Simulation summary

[r²SCAN] MgCu14Ga (space group Amm2): unscreened plasma frequency = 6.58 eV, root-mean-square Fermi velocity = 8.04 ×10⁵ m/s, ρ_0 × λ = 9.89 ×10⁻¹⁶ Ω m², smallest principal plasma frequency = 6.57 eV, maximum Drude plasma frequency = 6.60 eV, ρλ along the most favorable axis = 9.85 ×10⁻¹⁶ Ω m²
[r²SCAN] triclinic Ag4Al3 (space group P-1, No. 2): ħω_p (intraband, unscreened) = 6.70 eV, minimum Drude plasma frequency over polarization directions = 6.10 eV, lowest bulk plasmon energy = 11.25 eV, localised surface plasmon Q factor (−ε_1/ε_2) for 633 nm light = 0.85, α_s (opaque sample) = 25 %, visible transmittance T_vis at a film thickness of 10 nm = 20 %
[r²SCAN] orthorhombic Ba2Ag3Ga (space group Imm2, No. 44): magnetization = 0.036 T, spin polarisation at the Fermi level = -15 %
[r²SCAN] monoclinic La3YMg (space group C2/m, No. 12): magnetization = 0.024 T, spin polarisation at the Fermi level = -1 %